First-principles data

When a surface Al atom (bonded to 3 O, and to N of the adsorbate; 0.3 Å above the adsorbate-free surface's top heavy atom) beside intact adsorbed MeNH2 on pristine α-Al₂O₃(0001) (areal coverage of 0.73 per square nanometer) is calculated with HSE06 ΔSCF on r2SCAN+rVV10 geometries, the core-level Al 2p3/2 binding-energy shift (relative to the substrate's own line) is -0.35 eV. We ran r2SCAN ΔSCF on r2SCAN+rVV10 geometries on a surface Al atom (bonded to F and 3 N; 1.7 Å below the adsorbate-free surface's top heavy atom; one of 3 alike) beside intact adsorbed pyridine on AlN(0001) slab with three F adatoms per four first-layer Al atoms (areal coverage of 1.00 per square nanometer) (remark: its lab check passed, but had no case like this; the slab has an unscreened polarization field; the slab's own field lowers the top's lines by roughly 0.55 eV against the substrate's; a bond of the surface opens) and found that its core-level Al 2p3/2 binding-energy shift (relative to the substrate's own line) is -0.29 eV and its initial-state part of the Al 2p3/2 shift (relative to the substrate's own line) is -0.68 eV.